Simulation summary

According to r2SCAN meta-GGA, LiHgI3 (space group C2/m) has a mean distance from Li to its 6 nearest neighbours of 3.022 Å. According to r2SCAN meta-GGA, NaLi2Lu3S6 (space group C2/m) has a mean distance from Li to its 6 nearest neighbours of 2.756 Å and a mean distance from Na to its 6 nearest neighbours of 2.795 Å.